Calculated properties

the aqueous equilibrium [Ti(C2O4)(OH)2(H2O)2] + C2H2O4 ⇌ [Ti(C2O4)2(H2O)3] + H2O, ligand, in any protonation state: oxalate
functional: r2SCAN-D4/SMD//B3LYP-D4 with 12 explicit outer waters
remark: not checked against measurements, and ωB97M-V/SMD's mean absolute error on binding constants is 2.5 log units
log10 of the equilibrium constant at 25 °C: 3.6

uptake of one C<sub>3</sub>H<sub>6</sub>O<sub>3</sub> by [Ge(OH)<sub>5</sub>]⁻ in water, releasing 2 H<sub>2</sub>O and forming [Ge(C<sub>3</sub>H<sub>4</sub>O<sub>3</sub>)(OH)<sub>3</sub>]⁻, ligand, in any protonation state: L-lactate
functional: LC-ωPBE-D3(BJ)/SMD//B3LYP-D4 with no outer waters
remark: not checked against measurements, and ωB97M-V/SMD's mean absolute error on binding constants is 9.3 log units
log10 of the equilibrium constant at 25 °C: 12.3

solution equilibrium [Sn(OH)<sub>6</sub>]^2- + C<sub>6</sub>H<sub>8</sub>O<sub>7</sub> <=> [Sn(C<sub>6</sub>H<sub>5</sub>O<sub>7</sub>)(OH)<sub>3</sub>]^2- + 3 H<sub>2</sub>O with water as the solvent, ligand, in any protonation state: citrate
functional: ωB97M-V/C-PCM//B3LYP-D4 with no outer waters
remark: not checked against measurements, and ωB97M-V/SMD's mean absolute error on binding constants is 9.3 log units
log10 of the equilibrium constant at 25 °C: 30.4

reaction of [Ru(OH)<sub>4</sub>(H<sub>2</sub>O)<sub>2</sub>] with C<sub>3</sub>H<sub>4</sub>O<sub>4</sub> in water to give [RuO(C<sub>3</sub>H<sub>2</sub>O<sub>4</sub>)(H<sub>2</sub>O)<sub>3</sub>] and 2 H<sub>2</sub>O, ligand, in any protonation state: malonate
functional: PBE0-D3(BJ)/SMD//B3LYP-D4 with 12 explicit outer waters
remark: not checked against measurements, and ωB97M-V/SMD's mean absolute error on binding constants is 2.5 log units
log10 of the equilibrium constant at 25 °C: 6.6

the aqueous equilibrium [Zr(OH)4(H2O)2] + C4H6O4 ⇌ [Zr(C4H4O4)(OH)2(H2O)2] + 2 H2O, ligand, in any protonation state: succinate
functional: ωB97M-V/SMD//B3LYP-D4 with 12 explicit outer waters plus a DLPNO-CCSD(T) correction found without them
remark: not checked against measurements, and ωB97M-V/SMD's mean absolute error on binding constants is 2.5 log units
log10 of the equilibrium constant at 25 °C: 4.8

reaction of [Zr(OH)<sub>4</sub>(H<sub>2</sub>O)<sub>2</sub>] with C<sub>7</sub>H<sub>5</sub>NO<sub>4</sub> in water to give [Zr(C<sub>7</sub>H<sub>3</sub>NO<sub>4</sub>)(OH)<sub>2</sub>(H<sub>2</sub>O)<sub>2</sub>] and 2 H<sub>2</sub>O, ligand, in any protonation state: dipicolinate
functional: PBE0-D3(BJ)/SMD//B3LYP-D4 with 12 explicit outer waters
remark: not checked against measurements, and ωB97M-V/SMD's mean absolute error on binding constants is 2.5 log units
log10 of the equilibrium constant at 25 °C: 17.9

reaction [VO(OH)<sub>3</sub>] + C<sub>6</sub>H<sub>8</sub>O<sub>7</sub> ⇌ [VO(C<sub>6</sub>H<sub>6</sub>O<sub>7</sub>)(OH)(H<sub>2</sub>O)] + H<sub>2</sub>O in aqueous solution, ligand, in any protonation state: citrate
functional: PBE0-D3(BJ)/SMD//B3LYP-D4 with 12 explicit outer waters
remark: not checked against measurements, and ωB97M-V/SMD's mean absolute error on binding constants is 2.5 log units
log10 of the equilibrium constant at 25 °C: 2.4

exchange reaction H<sub>3</sub>PO<sub>4</sub> + [Sb(OH)<sub>6</sub>]⁻ ⇌ H<sub>2</sub>O + [Sb(H<sub>2</sub>PO<sub>4</sub>)(OH)<sub>5</sub>]⁻ in aq. solution, ligand, in any protonation state: phosphate
functional: LC-ωPBE-D3(BJ)/SMD//B3LYP-D4 with no outer waters
remark: not checked against measurements, and ωB97M-V/SMD's mean absolute error on binding constants is 9.3 log units
log10 of the equilibrium constant at 25 °C: 8.5